Computed values

[HSE06 (relaxed in HSE06)] interstitial O2 in an amorphous In–Ga–Zn oxide with atomic ratio In:Ga:Zn = 4:2:3 (remark: a learned potential made the glass; not checked against measurements, and a related check on crystals missed): standard deviation among sites neighboring voids of the 0/-2 charge-state transition level = 0.25 eV
[DD-PBE0] interstitial O2 in amorphous In-Ga-O (In:Ga = 1:5) (remark: a learned potential made the glass; not checked against measurements, and a related check on crystals missed): standard deviation among sites neighboring voids of the 0/-2 charge-state transition level = 0.14 eV, standard deviation among sites neighboring voids of the 0/-1 charge-state transition level = 0.31 eV, standard deviation among sites neighboring voids of the -1/-2 charge-state transition level = 0.11 eV
[DD-PBE0] interstitial O2 in an amorphous In–Ga–Zn oxide with atomic ratio In:Ga:Zn = 5:1:3 (remark: a learned potential made the glass; not checked against measurements, and a related check on crystals missed): standard deviation among sites neighboring voids of the 0/-1 charge-state transition level = 0.40 eV